LAK predicts that a neutral Ru vacancy (next to 8 Si) in Ru8GeSi7 (space group P4/mmm) (32-atom cell, from the pure elements) (remark: doubtful: it includes the strain energy of another functional's geometry) has a formation energy of 2.55 eV. r2SCAN+SOC gives neutral V_In (site 1 of 4) in ordered InTe0.25S0.75 (space group No. 6) (32-atom supercell, elemental reference states) a formation energy of 3.38 eV. optB88-vdW predicts that neutral Bi_i in ZrBi (space group No. 129) (32-site supercell, μ_Zr at the Zr-rich limit) (remark: doubtful: it includes the strain energy of another functional's geometry) has a formation energy of 7.02 eV. r2SCAN meta-GGA predicts that neutral V_Co (site 2 of 3) in Co5CuAl6 (space group No. 65) (36-atom supercell, elemental reference states) (remark: doubtful: it includes the strain energy of another functional's geometry) has a formation energy of 1.25 eV. PET-OMat-S (machine-learned potential) predicts that neutral Pt_i in PtSeTe (space group No. 156) (45-atom supercell, elemental reference states) (remark: doubtful: it includes the strain energy of another functional's geometry) has a formation energy of 1.25 eV. BLYP gives neutral V_Hg in BaHg2 (space group No. 74) (24-site supercell, μ_Ba at the Ba-rich limit) (remark: doubtful: it includes the strain energy of another functional's geometry) a formation energy of 0.22 eV. mBEEF gives neutral V_Th in RaThN2 (space group No. 194) (32-atom supercell, elemental reference states) (remark: doubtful: it includes the strain energy of another functional's geometry) a formation energy of 9.27 eV. r2SCAN+rVV10 predicts that neutral V_Ta (next to 4 Co and 8 Ru) in Ta2Ru5Co (space group No. 123) (32-atom supercell, elemental reference states) (remark: doubtful: it includes the strain energy of another functional's geometry) has a formation energy of 4.16 eV. N12 predicts that neutral Ru_Ni (site 1 of 2) in Y4RuNi3 (space group No. 123) (32-atom supercell, elemental reference states) (remark: doubtful: it includes the strain energy of another functional's geometry) has a formation energy of 0.08 eV. DFT (PBEsol) gives neutral C_i in PtCu6 (space group No. 139) (35-site supercell, μ_Pt at the Pt-rich limit) a formation energy of 1.92 eV. DFT (PBEsol) gives a neutral Nb vacancy (14-fold site) in TaNb2W2Mo (space group Amm2) (24-atom cell, from the pure elements) a formation energy of 3.55 eV. SevenNet-l3i5 (machine-learned potential) predicts that neutral V_Ba (site 2 of 2) in Ba2NiCu (space group No. 160) (28-atom supercell, elemental reference states) has a formation energy of 1.29 eV. PET-OMat-S (machine-learned potential) predicts that neutral Zr_Ga in Zr4CoGa (space group No. 124) (24-atom supercell, elemental reference states) has a formation energy of 2.12 eV. r2SCAN+D3(BJ)-ATM predicts that neutral H_i in Mg3Pd12Ag (space group No. 123) (32-atom supercell, elemental reference states) has a formation energy of -0.31 eV. r2SCAN meta-GGA predicts that neutral V_In (site 1 of 2) in In2NAs (space group No. 26) (32-atom supercell, elemental reference states) has a formation energy of 3.80 eV. r2SCAN meta-GGA predicts that neutral P_Li in LiCoPO4 (space group No. 15) (42-atom supercell, elemental reference states) has a formation energy of 7.07 eV.